H interstitial in low-density amorphous InGaZnO4 (5.24 g/cm³), -1 charge state, H–Ga bond lengths 1.61 Å and 1.79 Å, shortest H···O distance 2.26 Å | r2SCAN (remark: a learned potential made the glass; this method's wavenumbers just missed their lab check) | highest harmonic vibrational frequency of H 1733 1/cm | H Bader charge -0.44 e